According to r2SCAN+rVV10, the reaction C2H3O2* + H2O → AcOH + OH* at a full inhibitor layer of acetic acid (bound by AcOH + OH* → C2H3O2* + H2O; 0.7 per nm²) on methyl-terminated amorphous SiO2 with residual OH (2.8 Si-CH3 and 1.4 OH per nm²), a model of SiOCH (1.45 nm² surface unit cell) (remark: one patch of a glass that a learned potential made; the slab may have a lower form) has a length of the new O-Si bond in the product of 1.62 Å.